DFT results

gaseous WOF2⁻, doublet, anion of: difluorooxotungsten; ωB97X-D3(BJ); internuclear separation R(W–O): 1.706 angstrom; distance from central W to ligand F: 1.926 angstrom; angle between two W–F bonds: 115 deg; F–W–O angle: 122 deg
gaseous WO2(NH2)2⁺, doublet, cation of: diamidodioxotungsten; ωB97X-D3(BJ); distance from central W to ligand O: 1.690 angstrom; minimum W–N distance between central atom and ligand: 1.921 angstrom; maximum centre-to-ligand W–N distance: 2.121 angstrom; angle between two W–N bonds: 108 deg; narrowest N–W–O angle: 106 deg; largest N–W–O bond angle: 112 deg